Formula	Space group	System	Functional	Result	measured
Gd$_3$Si$_2$	P4/mbm	-	GGA-PBEsol	atomic volume 23.3 Å³/atom	-
Pr$_2$Zr$_2$O$_5$S$_2$	I4/mmm	+3% isotropic strain within the (001) plane	HSE	magnetic moment 0.36 μB/atom	-
Pd$_3$O$_8$	R$\bar{3}$	-	GGA-PBEsol	atomic volume 10.9 Å³/atom	-
Fe$_2$C	I4/mcm	under an applied pressure of 12 GPa	BEEF-vdW	magnetic moment 1.19 μB/atom	Fe2C (χ, C2/c) at ambient pressure: saturation moment per atom 1.17 μB
SrHfPb$_2$O$_6$	P4mm	-	HSE	D$_{calc}$ 8.809 g cm⁻³; nearest-neighbor distance averaged over all atoms 2.171 Å; cell parameter a 4.146 Å; length of lattice vector c 8.516 Å; avg. NN distance at the Sr site (12 neighbors) 2.939 Å	-
Hf$_2$Mn$_3$Ga	R$\bar{3}$m	under an applied pressure of 5 GPa	r²SCAN	cell parameter a 4.837 Å; length of lattice vector c 12.38 Å; D$_{calc}$ 11.75 g cm⁻³; nearest-neighbor distance averaged over all atoms 2.568 Å; distance from gallium to the closest atom in its first coordination shell 2.491 Å; longest Ga–neighbour distance in the first coordination sphere 2.491 Å	-
Ti6Ge2Si	P-62m	-	r2SCAN-L	formation enthalpy -0.64 eV per atom	-
MnTiF$_6$	Fm$\bar{3}$m	-	LDA	bulk modulus B 99 GPa	-
Cu2HgSnTe4	I-42m	-1.5% biaxial strain in the (100) plane	GGA-PBEsol	calculated bandgap 0.00 eV	-
RbMg$_4$PAs$_2$	P4/mmm	-	MACE-MPA-0 (machine-learned potential)	bulk modulus B 24 GPa	-
Pt$_5$Au$_3$	R$\bar{3}$m	-	r²SCAN	atomic volume 16.1 Å³/atom	-
MoMnIrGe	F$\bar{4}$3m	-	LDA	formation enthalpy -0.12 eV per atom	-